## W (110), bare, reaction [C2H5S]* + HfCl4 → Cl* + [C2H5S]HfCl3* at a full inhibitor layer of ethanethiol (bound by EtSH → C2H5S* + ½ H2; 6.1 per nm²), less one molecule per cell,, 1.48 nm² cell
rev-vdW-DF2//r2SCAN+rVV10 results
remark: not checked against measurements
ΔE, separated reactants → adsorbed products: -1.08 eV